First-principles data

## ZnMg$_{3}$O$_{4}$ (Pm$\bar{3}$m)
r²SCAN results
high-frequency dielectric constant: 3.43
frequency of the softest optical mode at the Brillouin-zone center: 190 1/cm
maximum zone-center phonon frequency with LO-TO splitting: 678 1/cm

## ilmenite SnZnO$_{3}$
r²SCANh results
high-frequency dielectric constant: 4.00
frequency of the softest optical mode at the Brillouin-zone center: 122 1/cm
maximum zone-center phonon frequency with LO-TO splitting: 668 1/cm

## HoK2O8P2Rb (P-3m1)
r²SCAN results
high-frequency dielectric constant: 2.63
frequency of the softest optical mode at the Brillouin-zone center: 30 1/cm
maximum zone-center phonon frequency with LO-TO splitting: 1200 1/cm

## La$_{2}$Si$_{3}$O$_{9}$ (P$\bar{1}$)
r²SCAN0 results
high-frequency dielectric constant: 2.64
frequency of the softest optical mode at the Brillouin-zone center: 64 1/cm
maximum zone-center phonon frequency with LO-TO splitting: 1148 1/cm

## TmAl3C3 (P6_3/mmc)
HSE06 results
high-frequency dielectric constant: 9.07
frequency of the softest optical mode at the Brillouin-zone center: 40 1/cm
maximum zone-center phonon frequency with LO-TO splitting: 859 1/cm

## MnMg$_{3}$Se$_{4}$ (P$\bar{4}$3m)
HSE06, on the structure from r²SCAN+rVV10 results
high-frequency dielectric constant: 4.49

## chalcopyrite MgSiAs2 (I-42d)
HSEsol results
high-frequency dielectric constant: 8.55
frequency of the softest optical mode at the Brillouin-zone center: 81 1/cm
maximum zone-center phonon frequency with LO-TO splitting: 431 1/cm

## wolframite-type WMgO$_{4}$ (P2/c)
HSE06 results
high-frequency dielectric constant: 3.89
frequency of the softest optical mode at the Brillouin-zone center: 97 1/cm
maximum zone-center phonon frequency with LO-TO splitting: 945 1/cm

## Li$_{3}$SbSe$_{4}$ (Pmn2$_{1}$)
r²SCANh results
high-frequency dielectric constant: 4.63
frequency of the softest optical mode at the Brillouin-zone center: 40 1/cm
maximum zone-center phonon frequency with LO-TO splitting: 381 1/cm

## Ag$_{2}$TeF$_{6}$ (P4$_{2}$/mnm)
r²SCAN0 results
high-frequency dielectric constant: 2.66
frequency of the softest optical mode at the Brillouin-zone center: -193 1/cm
maximum zone-center phonon frequency with LO-TO splitting: 529 1/cm

## VYO$_{3}$ (Pnma)
HSEsol results
high-frequency dielectric constant: 4.80
frequency of the softest optical mode at the Brillouin-zone center: 121 1/cm
maximum zone-center phonon frequency with LO-TO splitting: 733 1/cm
maximum principal value of the vanadium Born effective charge tensor: 4.02 e
largest principal refractive index: 2.22

## Nb$_{2}$Ca$_{2}$O$_{7}$ (C2/m)
r²SCAN results
high-frequency dielectric constant: 3.37
frequency of the softest optical mode at the Brillouin-zone center: 81 1/cm
maximum zone-center phonon frequency with LO-TO splitting: 929 1/cm

## Bi$_{3}$AgO$_{6}$ (P2/m)
HSEsol results
high-frequency dielectric constant: 6.40
frequency of the softest optical mode at the Brillouin-zone center: 24 1/cm
maximum zone-center phonon frequency with LO-TO splitting: 635 1/cm

## Pa$_{2}$Pb$_{2}$O$_{7}$ (Cmmm)
HSE06 results
high-frequency dielectric constant: 5.23
frequency of the softest optical mode at the Brillouin-zone center: 58 1/cm
maximum zone-center phonon frequency with LO-TO splitting: 697 1/cm

## CaHfB$_{2}$O$_{6}$ (R$\bar{3}$)
r²SCANh results
high-frequency dielectric constant: 3.10
frequency of the softest optical mode at the Brillouin-zone center: 157 1/cm
maximum zone-center phonon frequency with LO-TO splitting: 1416 1/cm

## MgCa$_{3}$O$_{4}$ (Cmmm)
r²SCAN0 results
high-frequency dielectric constant: 3.19
frequency of the softest optical mode at the Brillouin-zone center: 133 1/cm
maximum zone-center phonon frequency with LO-TO splitting: 632 1/cm

## CuAu-ordered GaInSb$_{2}$
HSEsol results
high-frequency dielectric constant: 14.32
frequency of the softest optical mode at the Brillouin-zone center: 49 1/cm
maximum zone-center phonon frequency with LO-TO splitting: 222 1/cm
measured: Ga0.5In0.5Sb (alloy, F-43m): electronic permittivity 14.9 (polycrystal, 300 K, infrared reflectivity)

## MgCa$_{2}$O$_{3}$ (P$\bar{3}$m1)
r²SCAN0 results
high-frequency dielectric constant: 3.18
frequency of the softest optical mode at the Brillouin-zone center: 171 1/cm
maximum zone-center phonon frequency with LO-TO splitting: 636 1/cm

## AgZn2BO4 (Pc)
r²SCANh results
high-frequency dielectric constant: 4.00
frequency of the softest optical mode at the Brillouin-zone center: 65 1/cm
maximum zone-center phonon frequency with LO-TO splitting: 1012 1/cm

## Ti$_{2}$PbO$_{6}$ (Pbcn)
HSE06 results
high-frequency dielectric constant: 5.75
frequency of the softest optical mode at the Brillouin-zone center: 65 1/cm
maximum zone-center phonon frequency with LO-TO splitting: 843 1/cm

## Ca2ScTaO6 (P2_1/c)
r²SCANh results
high-frequency dielectric constant: 4.09
frequency of the softest optical mode at the Brillouin-zone center: 96 1/cm
maximum zone-center phonon frequency with LO-TO splitting: 826 1/cm

## CrP$_{3}$O$_{9}$ (Cc)
HSE06, on the structure from r²SCAN+U results
high-frequency dielectric constant: 2.75

## Al$_{2}$Ag$_{2}$Te$_{3}$Se (C2)
HSEsol results
high-frequency dielectric constant: 7.01
frequency of the softest optical mode at the Brillouin-zone center: 34 1/cm
maximum zone-center phonon frequency with LO-TO splitting: 360 1/cm

## MgZnS2 (Pna21)
r²SCAN results
high-frequency dielectric constant: 4.49